{"formula": "aluminum diboride (AlB2)", "sg": "#191", "xc": "DFT-PBEsol", "ρ × λ parallel to the c axis [10⁻¹⁶ Ω m²]": 6.750}
{"formula": "ordered AlP0.8As0.2", "sg": "#119", "case": "at 3 GPa", "xc": "DFT (r2SCAN)", "remark": "without LO-TO splitting", "highest Γ-point phonon frequency [1/cm]": 495}
{"formula": "LiYCaS3", "sg": "#12", "xc": "DFT-PBEsol", "lowest zone-center optical phonon frequency (negative if imaginary) [1/cm]": 89.93, "⟨ε_∞⟩": 6.084, "static refractive index n(0) averaged over directions": 2.467}
{"formula": "Sn2YLi", "sg": "#139", "xc": "DFT-PBEsol", "volume [Å^3/atom]": 23.2}
{"formula": "Au2YMg", "sg": "#123", "xc": "hybrid DFT (HSE06)", "DOS near E_F (about ±0.4 eV) [states/eV per atom]": 0.414}
{"formula": "ordered CsBeBr0.5Cl2.5", "sg": "#8", "xc": "hybrid DFT (HSE06)", "calculated electronic band gap [eV]": 6.72}
{"formula": "AgRhMo6", "sg": "#200", "xc": "optB86b-vdW", "DOS near E_F (about ±0.2 eV) [states/eV per atom]": 1.168}
{"formula": "InScAu2Si2", "sg": "P-6m2", "xc": "SCAN", "remark": "doubtful: it includes the strain energy of another functional's geometry", "formation energy [eV/atom]": -0.52}
{"formula": "ordered Si0.5Sn0.5", "sg": "#187", "case": "at 3 GPa", "xc": "MS2", "calculated electronic band gap [eV]": 0.61}
{"formula": "stannite-type ZnCu2GeTe4", "case": "-1.5% uniaxial strain along [100]", "xc": "PET-MAD-S 1.6 (machine-learned potential)", "remark": "without LO-TO splitting", "highest Γ-point phonon frequency [1/cm]": 220}
{"formula": "W2MoTa", "sg": "#225", "xc": "hybrid DFT (HSE06)", "average electron speed at the Fermi level [10⁵ m/s]": 9.478, "Hill-averaged shear modulus G_H [GPa]": 123.7, "polycrystalline Young's modulus (Hill) [GPa]": 324.3, "elastic modulus C11 [GPa]": 499.7, "elastic modulus C12 [GPa]": 179.3, "elastic modulus C44 [GPa]": 104.0}
{"formula": "germanium carbide (GeC)", "sg": "#166", "case": "+3% biaxial strain in the (10-10) plane", "xc": "PET-OMat-S (machine-learned potential)", "strain energy [meV/atom]": 24.80, "mean in-plane stress σ_∥ (positive = tensile) [GPa]": 9.778}
{"formula": "ordered Cs0.25Rb0.5K0.25I", "sg": "#65", "xc": "DFT (r2SCAN)", "hole effective mass (harmonic mean over directions) [mₑ]": 1.232, "maximum phonon frequency at Γ (simulation cell) [1/cm]": 104.4, "ΔH_mix relative to Rb3KI4 (Cmmm) and Cs3KI4 (Cmmm) [meV/atom]": -1.162}
{"formula": "TaBe", "sg": "#63", "xc": "SCAN", "calculated electronic band gap [eV]": 0.00}
{"formula": "SnInAgTi", "sg": "#47", "case": "on the lattice of ZrAgInSn", "xc": "r²SCAN+SOC", "calculated electronic band gap [eV]": 0.00}
{"formula": "Ga2Ir2Gd", "sg": "#139", "case": "+2% uniaxial strain along [001]", "xc": "DFT-PBEsol", "DOS near E_F (about ±0.2 eV) [states/eV per atom]": 0.572, "spin polarisation of the electronic states near the Fermi level [%]": -9.87, "largest atomic spin magnetic moment [μ_B]": 7.020, "strain energy [meV/atom]": 2.979, "tension-positive uniaxial stress [GPa]": 2.484}